First-principles data

Crystal  Space group  Theory  Result
trigonal scandium chromium iodide ScCrI$_{6}$  P$\bar{3}$1m  DFT-HSE06  theoretical minimum direct band gap 1.96 eV; theoretical electronic band gap E$_{g}$ with SOC included 1.72 eV
NaYZrS4  P2/m  DFT-HSE06  theoretical minimum direct band gap 2.00 eV; theoretical electronic band gap E$_{g}$ with SOC included 1.98 eV
TlCO3  R-3, #148  DFT-HSE06  theoretical minimum direct band gap 3.86 eV; theoretical electronic band gap E$_{g}$ with SOC included 3.03 eV; theoretical minimum direct band gap with spin-orbit coupling 3.87 eV
monoclinic C$_{10}$H$_{8}$O$_{8}$Zn  C2/c  DFT-HSE06  theoretical minimum direct band gap 2.89 eV; theoretical electronic band gap E$_{g}$ with SOC included 2.86 eV
Y2PdTe3  Pnma  DFT-HSE06  theoretical minimum direct band gap 0.64 eV; theoretical electronic band gap E$_{g}$ with SOC included 0.58 eV; theoretical minimum direct band gap with spin-orbit coupling 0.61 eV
monoclinic lithium bismuth rhodium oxide Li$_{4}$BiRhO$_{6}$  C2  DFT-HSE06  theoretical minimum direct band gap 2.48 eV; theoretical electronic band gap E$_{g}$ with SOC included 2.25 eV; theoretical minimum direct band gap with spin-orbit coupling 2.48 eV
trigonal Ba$_{3}$SnGe$_{2}$O$_{8}$  P$\bar{3}$m1  DFT-r2SCAN  theoretical minimum direct band gap 3.32 eV; theoretical electronic band gap E$_{g}$ with SOC included 2.75 eV
tetragonal ordered Ba$_{0.5}$Sr$_{0.5}$S  P4/nmm  DFT-HSE06  theoretical minimum direct band gap 3.17 eV; theoretical electronic band gap E$_{g}$ with SOC included 3.13 eV
monoclinic calcium tin chloride CaSnCl$_{6}$  C2/m  DFT-HSE06  theoretical minimum direct band gap 3.95 eV; theoretical electronic band gap E$_{g}$ with SOC included 3.81 eV; theoretical minimum direct band gap with spin-orbit coupling 3.92 eV
ZrP2O7  Pa-3  DFT-HSE06  theoretical minimum direct band gap 6.57 eV; theoretical electronic band gap E$_{g}$ with SOC included 6.49 eV
rhombohedral lanthanum indium selenide LaInSe$_{2}$  R$\bar{3}$m  DFT-HSE06  theoretical minimum direct band gap 2.11 eV; theoretical electronic band gap E$_{g}$ with SOC included 1.42 eV
orthorhombic vanadium platinum silicide VPtSi  Pnma  DFT-HSE06  theoretical minimum direct band gap 0.50 eV; theoretical electronic band gap E$_{g}$ with SOC included 0.44 eV